Computed values

Crystal & Symmetry & System & Method & Remark & Result & expt. \\
\hline
Sr2Pt4CuAl3 & P-4m2 & neutral Al-on-Pt antisite (site 2 of 3), 30-atom cell, from the pure elements & DFT-r2SCAN & - & defect formation energy 1.79 eV & - \\
ordered Sc$_{2}$Te$_{0.75}$Se$_{0.25}$ & Amm2 & - & DFT-r2SCAN & - & mean distance from Se to its 9 nearest neighbours 2.926 Å & - \\
RhTa$_{5}$ & P4/mmm & - & DFT-HSE06 & - & density of states within about 0.4 eV of the Fermi level 0.648 states/eV per atom & - \\
Pt$_{2}$S$_{8}$SnTi & P3m1 & neutral tin self-interstitial, simulation box of 36 atoms & optB88-vdW & - & largest spin moment on one atom 0.000 μB & - \\
Cl$_{4}$GaOTa & C2 & isolated sheet, 1-layer slab & DFT-PBEsol & - & ionization energy 7.05 eV & - \\
Ru$_{12}$W(001) slab & Im$\bar{3}$ & film 7.1 angstroms in thickness & DFT-r2SCAN & - & surface energy 2.85 J/m2 & - \\
LaIr2PdAl4 & R-3m & - & DFT-PBEsol & - & lowest optical phonon at the zone centre (negative if imaginary) 88.59 cm⁻¹ & - \\
ScHfGe4 & Amm2 & - & DFT-r2SCAN & - & lattice constant a 3.755 Å; lattice constant b 3.811 Å; lattice constant c 15.15 Å; density 7.875 g/cm³; mean distance to the nearest neighbour 2.664 Å; shortest distance between two atoms 2.541 Å & - \\
rhombohedral lanthanum aluminate & - & - & revPBE0+SOC & - & calculated widest gap near the Fermi level 6.276 eV; calculated gap between filled and empty levels 6.276 eV & band gap 5.6 eV (perovskite) \\
La$_{5}$RuTe$_{4}$ & I4/m & - & DFT-PBEsol & - & volume 31.7 Å³/atom & - \\
ordered Ba$_{0.5}$Ca$_{0.5}$FeO$_{3}$ & P4/mmm & strontium at the calcium position, on 1 of 4 sublattice sites & WC & - & density of states within about 0.4 eV of the Fermi level 0.244 states/eV per atom; spin polarisation near the Fermi level -29.71 %; net spin moment of the cell 28.13 μB; largest spin moment on one atom 2.854 μB & - \\
Cd$_{2}$Mg$_{3}$S$_{6}$Zn & P3m1 & neutral vacant zinc site, simulation box of 48 atoms & DFT-PBEsol & - & calculated widest gap near the Fermi level 1.766 eV; calculated gap between filled and empty levels 0.000 eV & - \\
BaSi$_{2}$Zn$_{2}$(100) slab & I4/mmm & film 6.7 angstroms in thickness & DFT-HSE06 & - & calculated band gap 0.00 eV & - \\
MgGa3 & Pm-3m & (111) surface, 9.5 Å film & DFT-HSE06 & doubtful: it includes the strain energy of another functional's geometry & surface energy 0.54 J/m2 & - \\
AuCsPRb & Ama2 & - & DFT-HSE06 & - & lattice constant a 6.654 Å; lattice constant b 7.652 Å; lattice constant c 10.65 Å; density 5.464 g/cm³; mean distance to the nearest neighbour 2.978 Å; mean distance from Au to its 2 nearest neighbours 2.400 Å & - \\
Al$_{5}$As$_{2}$InSb$_{4}$ & P3m1 & silicon at the antimony position (site 3 of 4), on 1 of 12 sublattice sites & DFT-PBEsol & - & calculated gap between filled and empty levels 0.000 eV & - \\